{"compound": "Gd2Si2O7", "space_group": "P-1", "method": "r2SCAN", "remark": "the magnetic order is undecided", "magnetic moment [μB per atom]": 0.00}
{"compound": "TlBiHf2(BO3)4", "space_group": "P-1", "method": "r2SCAN", "magnetic moment [μB per atom]": 0.00}
{"compound": "ZnB2Se4", "space_group": "I-4", "method": "r2SCAN", "magnetic moment [μB per atom]": 0.00}
{"compound": "Ruddlesden-Popper SrLa2Al2O7", "space_group": "I4/mmm", "method": "r2SCAN", "magnetic moment [μB per atom]": 0.00}
{"compound": "Ga6ON5", "space_group": "R3m", "method": "r2SCAN", "magnetic moment [μB per atom]": 0.00}
{"compound": "Rb2HgZn2GeTe6", "space_group": "P2_1", "method": "r²SCAN+rVV10", "magnetic moment [μB per atom]": 0.00}
{"compound": "Mg2B2O5", "space_group": "P21/c", "method": "r2SCAN", "magnetic moment [μB per atom]": 0.00}
{"compound": "PbSnW2O8", "space_group": "P21", "method": "r²SCAN+rVV10", "magnetic moment [μB per atom]": 0.00}